Computed values

At the r²SCAN level, an O vacancy with added F near the interface of amorphous Al2O3 on amorphous InGaZnO4 (6.4 Å into the amorphous InGaZnO4 from interface 1) (remark: one site in one model; the defect moves or rebonds away from this site; a lower structure may be missing; not checked against measurements) shows a binding energy (positive if bound) relative to interstitial F 6.3 Å into the amorphous InGaZnO4, Fermi level at the VBM of amorphous InGaZnO4 of 0.45 eV.